Relaxed structures from a DFT study of Zn on Al's site at the As core of the 90° Shockley partial in AlAs (F-43m)

They can include metastable forms and reference structures, such as a clean host or a free molecule. Learned potentials proposed many of the starting structures, and made any amorphous part.

The defect in the dipole's cell (Al287As288Zn, charge -2, net moment 1 μB), relaxed in r2SCAN:
576
Lattice="19.6482 -19.728 0.0167 22.0094 19.728 -0.0284 0 0 16.0645" pbc="T T T"
Al 18.001 -12.741 0.008
As 10.986 -10.269 0.013
As 17.977 -10.274 0.005
Al 20.3 -9.454 0.004
As 20.339 -6.992 0.006
As 27.229 -7.004 0.003
Al 22.659 -6.162 0.004
Al 29.538 -6.209 0.019
Al 8.612 -6.126 0.012
As 29.593 -3.757 0.013
As 8.519 -3.669 0.013
As 22.783 -3.702 0.007
Al 3.816 -2.865 0.002
Al 18.212 -2.874 0.001
Al 25.104 -2.862 -0.003
As 18.578 -0.431 -0.005
Al 1.107 0.414 0.005
Al 7.932 0.402 0.034
As 28.217 2.842 -0.007
As 35.472 2.823 0.007
As 21.199 2.871 -0.002
Al 23.533 3.705 -0.003
Al 37.79 3.693 -0.012
Al 16.691 3.753 -0.001
As 30.649 6.093 0.025
As 16.758 6.194 0.004
As 23.64 6.167 -0.001
Al 19.054 7 -0.001
Al 25.971 6.984 0.004
Al 32.983 6.964 -0.006
As 12.156 9.422 -0.015
As 19.07 9.451 0.001
As 26.003 9.45 -0.004
Al 14.459 10.219 0.021
Al 21.37 10.28 -0.009
Al 28.331 10.274 0.004
As 21.327 12.738 -0.018
As 28.302 12.742 -0.012
Al 16.723 13.489 -0.009
Al 23.632 13.566 -0.019
Al 18.885 16.831 -0.024
As 3.446 -0.418 0.063
Al 30.623 3.594 0.08
As 14.434 12.66 0.06
Al 31.906 -3.022 0.191
Al 13.976 0.613 0.25
As 32.453 -0.625 0.652
Al 11.651 0.605 1.359
As 34.704 -0.589 1.759
Al 12.193 -6.063 1.949
As 12.259 -3.577 1.856
As 28.806 -0.466 1.946
As 10.969 2.931 1.919
As 16.972 -16.853 2.015
Al 19.277 -16.023 2.015
As 19.174 -13.561 2.013
As 26.065 -13.526 1.988
Al 14.473 -12.766 2.017
Al 21.483 -12.74 2.011
As 14.475 -10.279 2.009
As 21.453 -10.279 2.01
As 28.338 -10.278 1.996
Al 16.811 -9.451 2.014
Al 30.654 -9.522 2.007
Al 9.829 -9.403 2.027
Al 23.759 -9.448 2.01
As 30.645 -7.093 2.011
As 16.855 -6.981 2.019
As 23.791 -6.992 2.01
As 9.842 -6.907 2.017
Al 19.193 -6.164 2.016
Al 26.102 -6.18 2.007
As 5.034 -3.671 2.02
As 19.325 -3.701 2.024
As 26.196 -3.722 2.003
Al 35.139 -2.995 1.993
Al 21.665 -2.864 2.013
Al 28.507 -2.924 2.011
Al 14.703 -2.819 1.986
As 21.978 -0.412 2.014
Al 4.646 0.422 2.05
Al 17.545 0.404 2.035
Al 24.316 0.43 1.979
Al 39.337 0.415 1.994
As 4.226 2.868 1.995
As 17.77 2.864 2.007
As 24.685 2.879 2.007
Al 34.208 3.584 2.027
Al 20.074 3.7 2.011
Al 27.06 3.679 2.009
Al 6.488 3.754 1.96
Al 13.236 3.793 1.969
As 34.143 6.089 1.989
As 13.297 6.228 2.003
As 20.182 6.16 2.008
As 27.14 6.152 2.012
Al 29.492 6.948 2.038
Al 8.714 7.011 1.956
Al 15.607 6.984 2.011
Al 22.492 6.996 2.007
As 15.616 9.426 2.023
As 29.518 9.441 2.013
As 22.525 9.458 2.002
Al 17.91 10.254 2.01
Al 24.842 10.288 2.003
As 17.871 12.703 2.008
As 24.813 12.753 1.994
Al 20.16 13.546 1.992
Al 27.134 13.592 1.997
As 20.047 15.997 1.978
Al 22.328 16.847 1.975
As 22.013 19.301 1.975
Al 32.936 -6.301 2.107
Al 7.358 -2.792 2.055
As 15.27 -0.424 2.063
As 31.766 2.767 2.13
As 32.892 -3.873 2.227
As 7.027 -0.343 2.175
Al 31.07 0.385 2.402
As 11.795 -0.39 3.674
Al 11.202 -2.761 3.926
As 38.129 -0.435 3.909
Al 27.705 0.405 3.918
Zn 35.771 0.456 3.863
Al 9.865 3.784 3.949
As 20.441 -16.856 4.019
Al 22.739 -16.028 4.023
As 15.683 -13.56 4.016
As 22.63 -13.57 4.019
Al 18.003 -12.739 4.018
Al 24.927 -12.743 4.013
As 10.991 -10.274 4.029
As 17.984 -10.275 4.017
As 24.886 -10.292 4.015
Al 20.304 -9.455 4.018
Al 27.19 -9.493 4.008
Al 13.316 -9.404 4.01
As 27.188 -7.055 4.015
As 20.347 -6.994 4.018
As 13.338 -6.911 3.991
Al 29.505 -6.336 4.019
Al 22.664 -6.162 4.017
Al 15.698 -6.125 4.026
Al 8.685 -6.008 4.029
As 29.492 -3.92 4.004
As 36.285 -3.757 4.02
As 15.8 -3.658 4.038
As 22.789 -3.703 4.016
As 8.716 -3.491 4.034
Al 3.795 -2.875 4.019
Al 18.184 -2.856 4.029
Al 25.11 -2.877 4.01
As 3.452 -0.422 4.014
As 25.393 -0.421 3.997
Al 1.128 0.415 3.996
Al 14.091 0.389 4.038
Al 20.897 0.421 4.05
As 28.212 2.836 4.037
As 14.325 2.862 3.964
As 21.207 2.874 4.02
As 35.444 2.874 3.997
As 7.564 3.013 3.995
Al 16.625 3.681 4.006
Al 23.538 3.712 4.014
Al 37.759 3.696 3.978
As 16.725 6.139 4.016
As 9.859 6.229 3.958
As 23.65 6.177 4.014
Al 12.157 7.015 4.006
Al 19.028 6.969 4.014
Al 25.982 7.001 4.015
Al 32.993 6.957 4.01
As 12.152 9.45 4.014
As 19.058 9.424 4.012
As 26.025 9.475 4.009
Al 14.468 10.208 4.037
Al 21.359 10.266 4.01
Al 28.358 10.317 4.012
As 21.319 12.724 4.001
As 28.363 12.806 4
Al 16.722 13.522 4.016
Al 23.623 13.557 3.999
As 23.503 16.013 3.986
Al 18.888 16.87 3.971
As 18.561 -0.413 4.092
Al 30.633 3.605 4.133
As 30.651 6.098 4.069
As 14.454 12.639 4.07
Al 31.711 -3.048 4.232
Al 8.047 0.613 4.269
As 31.199 -0.627 4.751
Al 10.367 0.603 5.38
As 28.902 -0.617 5.792
As 34.849 -0.474 5.878
Al 39.295 0.401 5.901
As 10.98 2.936 5.935
As 16.951 -16.862 6.008
Al 19.264 -16.035 6.022
As 19.165 -13.569 6.027
As 26.063 -13.525 6.036
Al 14.511 -12.725 6.022
Al 21.477 -12.748 6.028
As 14.493 -10.251 6.015
As 21.446 -10.286 6.028
As 28.34 -10.277 6.018
Al 23.753 -9.457 6.022
Al 30.65 -9.502 6.041
Al 9.831 -9.403 6.036
Al 16.827 -9.441 6.024
As 30.644 -7.066 6.049
As 16.871 -6.978 6.021
As 23.78 -7.003 6.027
As 9.842 -6.909 6.034
Al 19.207 -6.161 6.026
Al 26.092 -6.209 6.027
Al 12.19 -6.062 6.019
As 26.166 -3.758 6.027
As 5.011 -3.703 6.019
As 19.344 -3.704 6.024
As 12.249 -3.574 6.021
Al 28.482 -3.035 6.006
Al 21.684 -2.866 6.029
Al 35.129 -2.912 6.013
Al 7.323 -2.809 6.026
As 22.036 -0.418 6.038
Al 24.359 0.436 6.024
As 4.217 2.874 6.021
As 17.744 2.862 6.023
As 24.681 2.887 6.027
Al 13.267 3.725 5.981
Al 20.061 3.692 6.023
Al 27.041 3.698 6.023
Al 34.287 3.698 6.014
Al 6.488 3.754 6.028
As 13.291 6.177 6.001
As 20.174 6.155 6.023
As 27.136 6.166 6.028
As 34.194 6.169 6.023
Al 8.717 7.007 5.979
Al 15.597 6.965 6.024
Al 22.488 6.988 6.021
As 15.614 9.408 6.039
As 22.521 9.45 6.018
As 29.513 9.462 6.027
Al 17.91 10.24 6.018
Al 24.839 10.276 6.017
As 17.878 12.688 6.01
As 24.803 12.737 6.007
Al 20.16 13.553 6.006
Al 27.123 13.569 6.004
As 20.044 16.009 5.983
Al 22.327 16.856 5.991
As 22.014 19.313 5.974
Al 32.949 -6.301 6.088
Al 14.663 -2.796 6.065
As 6.753 -0.41 6.1
Al 4.479 0.412 6.06
Al 17.37 0.416 6.083
As 31.955 2.82 6.147
Al 29.482 6.979 6.051
As 32.921 -3.869 6.155
As 14.985 -0.349 6.189
Al 32.648 0.427 6.417
As 10.223 -0.405 7.68
Al 10.838 -2.786 7.935
Al 27.962 0.409 7.949
Al 35.945 0.371 7.854
As 20.431 -16.856 8.034
Al 22.728 -16.026 8.04
As 15.679 -13.565 8.034
As 22.633 -13.562 8.037
Al 18.003 -12.74 8.036
Al 24.922 -12.7 8.03
As 17.98 -10.273 8.037
As 24.9 -10.25 8.032
Al 20.303 -9.452 8.037
Al 27.211 -9.451 8.026
Al 13.326 -9.428 8.028
As 13.369 -6.953 8.006
As 20.346 -6.988 8.039
As 27.234 -6.999 8.037
Al 22.667 -6.159 8.038
Al 8.612 -6.125 8.045
Al 15.72 -6.148 8.031
As 36.285 -3.802 7.996
As 8.519 -3.669 8.047
As 15.854 -3.692 8.028
As 22.803 -3.696 8.038
Al 3.815 -2.865 8.037
Al 18.216 -2.871 8.037
Al 25.133 -2.864 8.037
As 18.585 -0.428 8.032
As 25.568 -0.417 7.968
As 38.269 -0.434 7.96
Al 1.104 0.414 8.039
Al 20.907 0.42 8.028
As 35.47 2.822 8.021
As 7.628 2.878 8.009
As 21.2 2.873 8.032
As 28.251 2.857 8.007
As 14.404 3.013 8.016
Al 23.533 3.709 8.035
Al 37.791 3.692 8.002
Al 9.883 3.767 7.95
Al 16.688 3.755 8.033
As 9.854 6.21 7.982
As 16.756 6.196 8.037
As 23.64 6.169 8.033
Al 12.16 6.984 8.011
Al 19.052 7.003 8.032
Al 25.973 6.982 8.039
Al 32.992 6.976 8.029
As 12.154 9.422 8.022
As 26.003 9.449 8.03
As 19.068 9.453 8.032
Al 14.462 10.205 8.046
Al 21.369 10.282 8.026
Al 28.331 10.275 8.038
As 21.326 12.739 8.018
As 28.302 12.742 8.021
Al 16.725 13.485 8.014
Al 23.632 13.567 8.015
As 23.516 16.025 8.002
Al 18.886 16.832 7.991
As 10.99 -10.26 8.051
Al 29.546 -6.21 8.054
As 29.61 -3.748 8.053
As 3.443 -0.418 8.102
Al 7.932 0.402 8.068
Al 30.651 3.628 8.101
As 30.655 6.117 8.056
As 14.441 12.642 8.077
Al 31.937 -3.029 8.218
Al 13.973 0.615 8.286
As 32.493 -0.623 8.681
Al 11.65 0.606 9.393
As 34.772 -0.624 9.765
As 12.26 -3.577 9.889
As 16.973 -16.848 10.036
Al 19.284 -16.021 10.044
As 19.173 -13.56 10.043
As 26.065 -13.524 10.022
Al 14.479 -12.767 10.044
Al 21.484 -12.738 10.043
As 14.478 -10.28 10.041
As 21.455 -10.277 10.042
As 28.337 -10.275 10.03
Al 16.814 -9.451 10.046
Al 30.65 -9.514 10.043
Al 23.763 -9.444 10.044
As 23.799 -6.987 10.044
Al 19.199 -6.161 10.048
Al 26.11 -6.17 10.044
Al 12.194 -6.061 9.982
As 26.22 -3.711 10.045
Al 35.161 -3.051 10.021
Al 21.682 -2.86 10.044
Al 14.704 -2.818 10.018
As 28.874 -0.453 10.015
As 22.037 -0.411 10.03
Al 24.401 0.419 9.996
Al 39.318 0.424 9.987
As 4.226 2.869 10.028
As 10.968 2.932 9.952
As 17.77 2.867 10.04
As 24.704 2.874 10.03
Al 34.201 3.581 10.029
Al 20.074 3.703 10.044
Al 27.078 3.665 10.047
Al 6.488 3.755 9.993
Al 13.234 3.794 10.003
As 27.147 6.142 10.04
As 34.153 6.084 10.026
As 13.296 6.229 10.036
As 20.181 6.162 10.04
Al 8.714 7.013 9.989
Al 15.606 6.985 10.045
Al 22.492 6.996 10.041
As 29.518 9.444 10.046
As 22.525 9.459 10.036
Al 17.909 10.253 10.041
Al 24.842 10.287 10.036
As 17.869 12.703 10.037
As 24.812 12.752 10.027
Al 20.157 13.549 10.025
Al 27.133 13.592 10.031
As 20.039 16.005 10.007
Al 22.323 16.848 10.007
As 21.993 19.302 10.01
Al 9.83 -9.4 10.063
As 30.64 -7.083 10.055
As 16.86 -6.979 10.052
As 9.843 -6.906 10.052
Al 32.946 -6.335 10.123
As 5.034 -3.672 10.054
As 19.338 -3.698 10.054
Al 28.538 -2.909 10.067
Al 7.358 -2.791 10.088
As 15.27 -0.423 10.095
Al 4.645 0.423 10.084
Al 17.545 0.406 10.067
As 31.774 2.795 10.148
Al 29.494 6.952 10.074
As 15.614 9.426 10.057
As 32.921 -3.919 10.229
As 7.027 -0.343 10.209
Al 31.161 0.4 10.425
As 11.795 -0.39 11.707
As 38.121 -0.425 11.941
Al 35.725 0.398 11.904
As 15.675 -13.574 12.049
Al 24.929 -12.738 12.046
As 17.981 -10.281 12.05
As 24.891 -10.285 12.049
Al 27.194 -9.479 12.042
Al 13.317 -9.406 12.042
As 13.339 -6.913 12.023
As 22.801 -3.701 12.048
Al 11.202 -2.761 11.958
As 3.444 -0.422 12.045
As 25.443 -0.419 12.031
Al 1.119 0.419 12.027
As 35.444 2.848 12.027
As 14.325 2.862 11.996
As 21.214 2.872 12.046
As 7.564 3.014 12.027
Al 16.624 3.684 12.039
Al 23.548 3.702 12.042
Al 37.784 3.686 12.012
Al 9.865 3.785 11.981
As 9.858 6.23 11.991
As 23.654 6.17 12.043
Al 12.156 7.017 12.039
Al 19.028 6.97 12.047
Al 25.986 6.994 12.044
Al 32.993 6.951 12.043
As 19.056 9.426 12.045
As 12.151 9.452 12.047
As 26.026 9.47 12.039
Al 21.357 10.268 12.043
Al 28.358 10.315 12.046
As 21.316 12.727 12.034
As 28.363 12.804 12.033
Al 23.621 13.557 12.031
As 23.499 16.015 12.018
Al 18.878 16.85 12.006
As 20.442 -16.853 12.051
Al 22.741 -16.025 12.055
As 22.631 -13.567 12.051
Al 18.001 -12.747 12.051
As 10.993 -10.279 12.061
Al 20.303 -9.457 12.05
As 20.349 -6.995 12.05
As 27.197 -7.039 12.053
Al 29.507 -6.284 12.062
Al 22.667 -6.159 12.05
Al 15.699 -6.126 12.057
Al 8.685 -6.008 12.062
As 29.523 -3.865 12.071
As 36.283 -3.775 12.065
As 15.804 -3.658 12.067
As 8.716 -3.491 12.067
Al 3.793 -2.874 12.051
Al 18.188 -2.856 12.056
Al 25.125 -2.868 12.055
As 18.576 -0.413 12.113
Al 14.091 0.389 12.069
Al 20.919 0.417 12.062
Al 27.79 0.372 12.063
As 28.223 2.829 12.075
As 16.724 6.142 12.05
As 30.653 6.098 12.102
Al 14.467 10.206 12.073
As 14.45 12.636 12.109
Al 16.721 13.501 12.053
Al 31.781 -3.032 12.217
Al 30.631 3.603 12.166
Al 8.049 0.615 12.3
As 31.474 -0.648 12.58
Al 10.368 0.604 13.413
As 14.49 -10.26 14.047
As 28.341 -10.274 14.049
As 5.011 -3.703 14.049
As 28.942 -0.53 13.991
As 34.883 -0.476 13.978
Al 24.354 0.426 14.046
Al 39.286 0.41 13.973
As 10.981 2.937 13.967
Al 13.268 3.726 14.013
Al 20.065 3.689 14.049
As 13.292 6.177 14.032
Al 8.717 7.01 14.011
Al 22.49 6.984 14.049
As 22.521 9.447 14.047
Al 24.839 10.273 14.046
As 24.803 12.736 14.037
Al 20.157 13.554 14.04
Al 27.122 13.568 14.035
As 20.038 16.015 14.021
Al 22.324 16.856 14.024
As 22.003 19.314 14.002
As 16.952 -16.858 14.053
Al 19.271 -16.033 14.058
As 19.164 -13.569 14.062
As 26.064 -13.523 14.068
Al 14.508 -12.736 14.06
Al 21.477 -12.747 14.061
As 21.446 -10.285 14.06
Al 23.754 -9.452 14.054
Al 30.65 -9.493 14.072
Al 9.83 -9.405 14.067
Al 16.824 -9.446 14.057
As 30.643 -7.058 14.08
As 16.869 -6.982 14.052
As 23.783 -6.998 14.06
As 9.842 -6.911 14.065
Al 32.947 -6.289 14.129
Al 19.204 -6.164 14.057
Al 26.094 -6.189 14.062
Al 12.19 -6.063 14.05
As 19.34 -3.707 14.053
As 26.186 -3.742 14.068
As 12.25 -3.575 14.052
Al 21.68 -2.868 14.055
Al 28.484 -2.913 14.059
Al 35.135 -2.938 14.066
Al 7.323 -2.809 14.057
Al 14.664 -2.797 14.094
As 6.753 -0.41 14.13
As 22.03 -0.421 14.06
Al 4.48 0.413 14.089
Al 17.377 0.414 14.105
As 4.217 2.875 14.053
As 17.747 2.861 14.052
As 24.685 2.88 14.057
Al 27.047 3.694 14.06
Al 34.266 3.671 14.08
Al 6.488 3.756 14.06
As 34.193 6.146 14.051
As 20.176 6.152 14.053
As 27.135 6.164 14.059
Al 15.596 6.969 14.06
Al 29.481 6.972 14.087
As 15.612 9.413 14.078
As 29.513 9.457 14.06
Al 17.91 10.238 14.054
As 17.877 12.686 14.051
As 32.916 -3.859 14.195
As 14.99 -0.35 14.217
As 31.937 2.798 14.181
Al 32.619 0.402 14.411
As 10.223 -0.406 15.711
As 13.367 -6.957 16.037
Al 10.838 -2.786 15.966
As 38.28 -0.435 16.027
Al 27.823 0.39 15.954
Al 35.96 0.373 15.973
As 7.628 2.878 16.04
As 14.405 3.012 16.047
Al 9.883 3.767 15.982
As 9.855 6.21 16.013
Al 12.162 6.984 16.041
As 23.517 16.024 16.031
As 20.43 -16.856 16.069
Al 22.727 -16.026 16.073
As 15.678 -13.565 16.072
As 22.632 -13.563 16.069
Al 24.921 -12.701 16.062
As 24.898 -10.252 16.064
Al 27.209 -9.453 16.057
Al 13.323 -9.433 16.059
Al 15.717 -6.151 16.062
As 36.282 -3.8 16.053
As 15.851 -3.694 16.059
As 25.454 -0.415 16.051
Al 20.897 0.418 16.051
